First-principles data

Compound; System; Functional; Remark; Result
bare Mo(110); "surface Mo atom (bonded to 10 Mo, and to 2 Cl of the adsorbate; 0.1 Å above the adsorbate-free surface's top heavy atom) beside reacted WCl6 (split into Cl2W (on Mo) and 4 × Cl (on Mo)), coverage 0.89 per nm²"; PBEsol ΔSCF on r2SCAN+rVV10 geometries; "its lab check passed, but had no case like this; other products may be lower"; "Mo 3d5/2 BE (vs. E_F, one-point calibration to experiment) 227.85 eV; Mo 3d5/2 chemical shift referenced to the substrate's own Mo 3d5/2 line -0.05 eV"
m-hafnium oxide; nickel interstitial, total magnetic moment 1 μB for q = -1 and 0 μB for q = -2; HISS; "one charge is never the lowest (negative U); a lower electronic state was found; such values missed their lab check"; "ΔE_rel at q = -1, initial geometry q = -2 1.91 eV; ΔE_rel at q = -2, initial geometry q = -1 1.45 eV"